Calculated properties

Compound, Symmetry, Case, Method, Result
monoclinic WInO₄, P2₁/c, -, DFT (r2SCAN), lattice constant a 5.715 Å; unit-cell edge length b 4.755 Å; lattice constant c 5.701 Å
monoclinic Cd₅ZnSe₄Te₂, Cm, "V_Se⁰ center (site 1 of 4), 36 atoms per supercell, pure elements as reference", PET-OMat-S (machine-learned potential), E_form 2.65 eV
tetragonal Ir₂PtNiAl₄, P4mm, "Co_Ir center (8-fold site), sublattice concentration 1/8", DFT (LDA), mean density of states in a window of roughly ±0.4 eV centred on E_F 0.314 states/eV per atom
Mg9Si5, P63/m, -, DFT (LDA), mean density of states in a window of roughly ±0.4 eV centred on E_F 0.130 states/eV per atom
cubic Sr₂TiOsO₆, Fm3̄m, "V_O⁰ center, cell size N_atoms = 40", r2SCAN+D3(BJ), mean density of states in a window of roughly ±0.4 eV centred on E_F 0.499 states/eV per atom
triclinic SrAu₁₀Zn₂, P1̄, "Auᵢ⁰ center, cell size N_atoms = 26", hybrid DFT (HSE06), mean density of states in a window of roughly ±0.4 eV centred on E_F 0.238 states/eV per atom
Zr2TiVN4, R3m, "(11-20) surface, 7.7 Å film", optPBE-vdW, mean density of states in a window of roughly ±0.2 eV centred on E_F 0.555 states/eV per atom
hexagonal Hf₆AgSb₂, P6̄2m, -, HSE12s, mean density of states in a window of roughly ±0.2 eV centred on E_F 0.514 states/eV per atom